DFT results

Within r2SCAN+rVV10, a top Al atom (originally bonded to 5 F) carrying 3 OiPr (the surface has 3 F fewer) on α-AlF3(01-12) at its fivefold site (1.92 nm² cell) (remark: a state may be metastable) is found to have a Bader charge of the Al atom of 2.61 e, a total Bader charge of the ligands of -2.45 e, an outward displacement of the Al atom of 2.14 Å, a length of the Al atom's shortest bond to the surface of 1.83 Å and a number of the Al atom's remaining bonds to the surface of 1.